crystal  symmetry  case  theory  result  experimental value
NiZrGe₂Si₂  #22  -  LDA  electronic DOS in a window of about ±0.2 eV centered on the Fermi energy 0.592 states/eV per atom  -
ScGa2AlN4  Pm  -  PBEsol  average Sc-site bond length (4 nearest neighbors) 2.057 Å  -
BiP₆  #12  +0.5% uniaxial strain along [001]  PBEsol  volume per atom 18.4 Å^3/atom  -
Fe₄N (tetrairon mononitride)  #221  -  PBEsol  largest atomic spin magnetic moment 2.945 μ_B; ν (Hill average) 0.326; polycrystalline longitudinal elastic wave velocity v_l 5.638 km/s; polycrystalline transverse sound velocity 2.863 km/s; θ_D^el 441.5 K  ordered moment 2.98 μB (E2_1 cubic, for Fe, 1a site)